Computed values

formula; symmetry; system; functional; remark; result
CoIn3Ir2; #164; -; DFT-r2SCAN; doubtful; lowest zone-centre optic mode frequency (negative when imaginary) 80.19 cm⁻¹
ZrNi4Au4; I4/mmm; -; PET-OMat-S (machine-learned potential); -; lowest zone-centre optic mode frequency (negative when imaginary) 21.16 cm⁻¹
C2H8FN4O4P; #9; at a pressure of 4.5 GPa; r²SCAN+D3(BJ); -; lowest zone-centre optic mode frequency (negative when imaginary) 39.35 cm⁻¹
NiAu2CuSn2; Immm; -; PET-OMat-S (machine-learned potential); -; lowest zone-centre optic mode frequency (negative when imaginary) 47.33 cm⁻¹
half-Heusler TiNiPb; F-43m; -; DFT-PBEsol; -; "lowest zone-centre optic mode frequency (negative when imaginary) 193.9 cm⁻¹; birefringence (n_e − n_o) 0.000"
Cr4Al23; P63/mmc; -; SevenNet-0 (machine-learned potential); -; lowest zone-centre optic mode frequency (negative when imaginary) 37.58 cm⁻¹
CrNi5; #65; -; PET-OMat-S (machine-learned potential); -; lowest zone-centre optic mode frequency (negative when imaginary) 177.3 cm⁻¹
Mg2S7Zn5; #160; -; PET-OMAD-S (machine-learned potential); -; lowest zone-centre optic mode frequency (negative when imaginary) 32.09 cm⁻¹
As10Fe4O22Pb; #2; under biaxial strain of +0.5% in the (001) plane; r²SCAN+rVV10; not the ground state; lowest zone-centre optic mode frequency (negative when imaginary) 37.14 cm⁻¹
Eu2ZnH6; P-3m1; -; MACE-MPA-0 (machine-learned potential); -; lowest zone-centre optic mode frequency (negative when imaginary) 108.3 cm⁻¹
AlFe3Sn2; #191; -; DFT-PBEsol; -; lowest zone-centre optic mode frequency (negative when imaginary) 112.1 cm⁻¹
Al4CN2Se; #121; -; SevenNet-l3i5 (machine-learned potential); -; lowest zone-centre optic mode frequency (negative when imaginary) 156.9 cm⁻¹